Calculated properties

Formula  Space group  System  Functional  Remark  Electron affinity χ [eV]
MgCdTe2  Pmn2_1  (110) slab, 11.9 Å thick film  HISS  -  3.41
In2GaPSb2  I-4m2  (100) slab, 6.6 Å thick film  mBEEF  -  4.59
RuAsSe  P21/c  (110) surface, 8.2 Å film  DFT-LDA  -  5.07
Pb2Sn4S3Se3  P-3m1  (10-10) slab, 10.8 Å thick film  r²SCAN+rVV10  -  4.23
SnGeIn4Te8  C2/m  2D sheet, 2-layer  HSE06 hybrid DFT  doubtful: this k-mesh is coarse for a metal  4.85
Bi3PS3  P2_1/m  (010) slab, 8.1 Å thick film  DFT (PBEsol)  -  4.32
RbTlI2  R-3m  (10-10) slab, 8.7 Å thick film  DFT (PBEsol)  -  2.67
InAl2B2As5  R3m  (11-20) slab, 3.8 Å thick film  HSE06 hybrid DFT  -  3.77
Ge2Bi2S5  P-3m1  2D sheet, 2-layer  DFT-LDA  -  5.36
PbAt2  R-3m  2D sheet, 2-layer  r²SCAN+rVV10+SOC  -  4.27
ZrS2I2  P-1  2D sheet, number of layers: 1  HSE06+D3  -  4.31
In2ZrCl6  C2/m  (001) slab, 17.2 Å thick film  r2SCAN meta-GGA  -  4.15
CaOBr  C2/m  2D sheet, 3-layer  r²SCAN+D3(BJ)  -  4.39
HgSbTeI  Cm  (010) slab, 10.6 Å thick film  rVV10  -  4.21
Ga2AlBAs4  R3m  (11-20) slab, 9.6 Å thick film  r²SCAN+D4  -  4.30
CdZn2S2Te  P3m1  (11-20) surface, 4.1 Å film  HISS  -  3.04